The V_Si–C_Si center in c-Si (N↑ − N↓ equivalent to 1 μB at q = +1 and 0 μB at q = 0) was studied in HSE06 (remark: the spin is unsure; may be a broken-symmetry spin state; such values missed their lab check), where its E_rel (q = +1, from the q = 0 geometry) equals 0.15 eV, its Huang–Rhys factor S for relaxation in charge state +1 from the geometry of charge state 0 equals 13, its effective mode energy in charge state +1, one-dimensional +1/0 configuration coordinate equals 12 meV, its E_rel (q = 0, from the q = +1 geometry) equals 0.22 eV, its Huang–Rhys factor S for relaxation in charge state 0 from the geometry of charge state +1 equals 14 and its effective mode energy in charge state 0, one-dimensional +1/0 configuration coordinate equals 15 meV.
The point defect Agᵢ in 4H-SiC [P6₃mc] (overall spin moment 1 μB when the defect charge is +2, 0 μB when it is +1, metastable arrangement when it is +1) was studied in DD-r2SCAN (remark: such values missed their lab check), where its E_rel (q = +2, from the q = +1 geometry) equals 0.30 eV, its Huang–Rhys factor S for relaxation in charge state +2 from the geometry of charge state +1 equals 4.3, its effective mode energy in charge state +2, one-dimensional +2/+1 configuration coordinate equals 60 meV, its E_rel (q = +1, from the q = +2 geometry) equals 0.32 eV, its Huang–Rhys factor S for relaxation in charge state +1 from the geometry of charge state +2 equals 4.4 and its effective mode energy in charge state +1, one-dimensional +2/+1 configuration coordinate equals 63 meV.
Re on Si's site in beta-Si3N4 [P63/m] (net spin 1 μB at charge -4 and 2 μB at charge -5, in a metastable form at charge -4) was studied in HSE06 (remark: one charge is never the lowest (negative U); a lower electronic state was found; an unsure charge correction; such values missed their lab check), where its E_rel (q = -4, from the q = -5 geometry) equals 0.62 eV, its Huang–Rhys factor S for relaxation in charge state -4 from the geometry of charge state -5 equals 13, its effective mode energy in charge state -4, one-dimensional -4/-5 configuration coordinate equals 37 meV, its E_rel (q = -5, from the q = -4 geometry) equals 0.67 eV, its Huang–Rhys factor S for relaxation in charge state -5 from the geometry of charge state -4 equals 13 and its effective mode energy in charge state -5, one-dimensional -4/-5 configuration coordinate equals 40 meV.
The point defect V_Ge in zinc-blende SiGe (chemically ordered alloy, total spin moment of 2 μ_B in the -2 charge state and 1 μ_B in the -3 charge state) was studied in DD-r2SCAN (remark: the same atoms are lower as another defect; the spin is unsure; it has rearranged away from the named sites; such values missed their lab check), where its E_rel (q = -3, from the q = -2 geometry) equals 0.85 eV.
The point defect Hg_Al in wurtzite AlN [P6₃mc] (N↑ − N↓ equivalent to 2 μB at q = +1 and 1 μB at q = 0) was studied in HISS (remark: such values missed their lab check), where its E_rel (q = +1, from the q = 0 geometry) equals 0.61 eV, its Huang–Rhys factor S for relaxation in charge state +1 from the geometry of charge state 0 equals 21, its effective mode energy in charge state +1, one-dimensional +1/0 configuration coordinate equals 22 meV, its E_rel (q = 0, from the q = +1 geometry) equals 0.73 eV, its Huang–Rhys factor S for relaxation in charge state 0 from the geometry of charge state +1 equals 22 and its effective mode energy in charge state 0, one-dimensional +1/0 configuration coordinate equals 26 meV.
Within r2SCAN, Mn on Ga's site in InGaZnO4 [P2/m] (with its cations ordered, net spin 2 μB at charge +2 and 3 μB at charge +1) (remark: one charge would lose its carrier to a band; from an extrapolated curve; such values missed their lab check) is found to have an E_rel (q = +2, from the q = +1 geometry) of 0.83 eV and a Huang–Rhys factor S for relaxation in charge state +2 from the geometry of charge state +1 of 22.
Bi on Ge's site next to a vacancy of Ge in diamond-cubic Ge [Fd-3m] (net spin 2 μB at charge -1 and 1 μB at charge -2) was studied in HISS (remark: the spin is unsure; such values missed their lab check), where its E_rel (q = -1, from the q = -2 geometry) equals 0.11 eV, its Huang–Rhys factor S for relaxation in charge state -1 from the geometry of charge state -2 equals 8.5, its effective mode energy in charge state -1, one-dimensional -1/-2 configuration coordinate equals 13 meV, its E_rel (q = -2, from the q = -1 geometry) equals 0.12 eV, its Huang–Rhys factor S for relaxation in charge state -2 from the geometry of charge state -1 equals 8.6 and its effective mode energy in charge state -2, one-dimensional -1/-2 configuration coordinate equals 14 meV.
Within r2SCAN, Si on N's site in wurtzite GaN [P63mc] (net spin 0 μB at charge +5 and 1 μB at charge +4) (remark: it has rearranged away from the named sites; one charge is never the lowest (negative U); the same atoms are lower as another defect; an unsure charge correction; such values missed their lab check) is found to have an E_rel (q = +5, from the q = +4 geometry) of 0.62 eV, a Huang–Rhys factor S for relaxation in charge state +5 from the geometry of charge state +4 of 31, an effective mode energy in charge state +5, one-dimensional +5/+4 configuration coordinate of 16 meV, an E_rel (q = +4, from the q = +5 geometry) of 1.01 eV, a Huang–Rhys factor S for relaxation in charge state +4 from the geometry of charge state +5 of 44 and an effective mode energy in charge state +4, one-dimensional +5/+4 configuration coordinate of 20 meV.
Within HSE06, Ge on Zr's site in monoclinic ZrO2 [P21/c] (net spin 1 μB at charge +1 and 0 μB at charge 0) (remark: from an extrapolated curve; such values missed their lab check) is found to have an E_rel (q = +1, from the q = 0 geometry) of 1.02 eV and a Huang–Rhys factor S for relaxation in charge state +1 from the geometry of charge state 0 of 25.
Within DD-r2SCAN, Pd on Hf's site in monoclinic HfO2 [P21/c] (net spin 2 μB at charge +2 and 1 μB at charge +1) (remark: such values missed their lab check) is found to have an E_rel (q = +2, from the q = +1 geometry) of 1.02 eV, a Huang–Rhys factor S for relaxation in charge state +2 from the geometry of charge state +1 of 34, an effective mode energy in charge state +2, one-dimensional +2/+1 configuration coordinate of 24 meV, an E_rel (q = +1, from the q = +2 geometry) of 1.01 eV, a Huang–Rhys factor S for relaxation in charge state +1 from the geometry of charge state +2 of 32 and an effective mode energy in charge state +1, one-dimensional +2/+1 configuration coordinate of 25 meV.
The point defect Al_In in bixbyite In₂O₃ [Ia-3] (at the In site with 6 O neighbors (average distance 2.18 Å), spin moment 1 μB in the +1 charge state and 0 μB in the 0 charge state, with the +1 charge state in a metastable structure) was studied in DD-r2SCAN (remark: from an extrapolated curve; such values missed their lab check), where its E_rel (q = +1, from the q = 0 geometry) equals 0.98 eV and its Huang–Rhys factor S for relaxation in charge state +1 from the geometry of charge state 0 equals 30.
P on O's site in alpha-quartz SiO2 [P3221] (net spin 1 μB at charge +2 and 2 μB at charge +1, in a metastable form at charge +2) was studied in HSE06 (remark: it has rearranged away from the named sites; the spin is unsure; a lower electronic state was found; such values missed their lab check), where its E_rel (q = +2, from the q = +1 geometry) equals 2.30 eV and its E_rel (q = +1, from the q = +2 geometry) equals 2.85 eV.
Pt on Hf's site in HfZrO4 [Pc] (net spin 1 μB at charge -1 and 0 μB at charge -2, in a metastable form at charge -2) was studied in HISS (remark: such values missed their lab check), where its E_rel (q = -1, from the q = -2 geometry) equals 1.51 eV and its E_rel (q = -2, from the q = -1 geometry) equals 1.56 eV.
The point defect Os_C in cubic diamond (C) (N↑ − N↓ equivalent to 0 μB at q = 0 and 1 μB at q = -1) was studied in HSE06 (remark: such values missed their lab check), where its E_rel (q = 0, from the q = -1 geometry) equals 0.34 eV, its Huang–Rhys factor S for relaxation in charge state 0 from the geometry of charge state -1 equals 12, its effective mode energy in charge state 0, one-dimensional 0/-1 configuration coordinate equals 28 meV, its E_rel (q = -1, from the q = 0 geometry) equals 0.24 eV, its Huang–Rhys factor S for relaxation in charge state -1 from the geometry of charge state 0 equals 10 and its effective mode energy in charge state -1, one-dimensional 0/-1 configuration coordinate equals 23 meV.
Within HSE06, the point defect V_P in zinc-blende InP [F-43m] (N↑ − N↓ equivalent to 0 μB at q = +3 and 1 μB at q = +2) (remark: one charge is never the lowest (negative U); such values missed their lab check) is found to have an E_rel (q = +3, from the q = +2 geometry) of 0.53 eV, a Huang–Rhys factor S for relaxation in charge state +3 from the geometry of charge state +2 of 54, an effective mode energy in charge state +3, one-dimensional +3/+2 configuration coordinate of 9 meV, an E_rel (q = +2, from the q = +3 geometry) of 0.46 eV, a Huang–Rhys factor S for relaxation in charge state +2 from the geometry of charge state +3 of 49 and an effective mode energy in charge state +2, one-dimensional +3/+2 configuration coordinate of 9 meV.
Within HSE06, the point defect C_O in monoclinic Ga₂O₃ (O site surrounded by 3 Ga atoms averaging 1.87 Å away, m_tot(q = +1) = 1 μB, m_tot(q = 0) = 0 μB) (remark: one charge is never the lowest (negative U); such values missed their lab check) is found to have an E_rel (q = +1, from the q = 0 geometry) of 1.24 eV, a Huang–Rhys factor S for relaxation in charge state +1 from the geometry of charge state 0 of 29, an effective mode energy in charge state +1, one-dimensional +1/0 configuration coordinate of 37 meV, an E_rel (q = 0, from the q = +1 geometry) of 1.48 eV, a Huang–Rhys factor S for relaxation in charge state 0 from the geometry of charge state +1 of 31 and an effective mode energy in charge state 0, one-dimensional +1/0 configuration coordinate of 44 meV.
Within HISS, the point defect Ru_Al in alpha-Al₂O₃ (overall spin moment 1 μB when the defect charge is -2, 2 μB when it is -3, metastable arrangement when it is -2) (remark: one charge is never the lowest (negative U); such values missed their lab check) is found to have an E_rel (q = -2, from the q = -3 geometry) of 1.87 eV, a Huang–Rhys factor S for relaxation in charge state -2 from the geometry of charge state -3 of 51, an effective mode energy in charge state -2, one-dimensional -2/-3 configuration coordinate of 31 meV, an E_rel (q = -3, from the q = -2 geometry) of 1.99 eV, a Huang–Rhys factor S for relaxation in charge state -3 from the geometry of charge state -2 of 57 and an effective mode energy in charge state -3, one-dimensional -2/-3 configuration coordinate of 30 meV.
Within DD-r2SCAN, a vacancy of Si in Si2N2O [Cmc21] (net spin 1 μB at charge +1 and 0 μB at charge 0) (remark: such values missed their lab check) is found to have an E_rel (q = +1, from the q = 0 geometry) of 1.11 eV, a Huang–Rhys factor S for relaxation in charge state +1 from the geometry of charge state 0 of 20, an effective mode energy in charge state +1, one-dimensional +1/0 configuration coordinate of 48 meV, an E_rel (q = 0, from the q = +1 geometry) of 1.21 eV, a Huang–Rhys factor S for relaxation in charge state 0 from the geometry of charge state +1 of 20 and an effective mode energy in charge state 0, one-dimensional +1/0 configuration coordinate of 52 meV.
The point defect V_Si in HfSiO₄ [I4₁/amd] (N↑ − N↓ equivalent to 2 μB at q = 0 and 1 μB at q = -1) was studied in HSE06 (remark: the same atoms are lower as another defect; such values missed their lab check), where its E_rel (q = 0, from the q = -1 geometry) equals 1.31 eV, its Huang–Rhys factor S for relaxation in charge state 0 from the geometry of charge state -1 equals 38, its effective mode energy in charge state 0, one-dimensional 0/-1 configuration coordinate equals 28 meV, its E_rel (q = -1, from the q = 0 geometry) equals 1.60 eV, its Huang–Rhys factor S for relaxation in charge state -1 from the geometry of charge state 0 equals 41 and its effective mode energy in charge state -1, one-dimensional 0/-1 configuration coordinate equals 35 meV.
The Hᵢ–V_O center in wurtzite ZnO (overall spin moment 0 μB when the defect charge is +3, 1 μB when it is +2, metastable arrangement when it is +2) was studied in HISS (remark: one charge is never the lowest (negative U); the pair isn't bound at some charges; from an extrapolated curve; such values missed their lab check), where its E_rel (q = +2, from the q = +3 geometry) equals 1.06 eV and its Huang–Rhys factor S for relaxation in charge state +2 from the geometry of charge state +3 equals 55.